Calculated properties

Formula & Space group & Method & DOS within ~0.2 eV of E$_{F}$ [states/eV per atom] \\
\hline
triclinic GaPdCl$_{6}$ & #2 & WC & 0.629 \\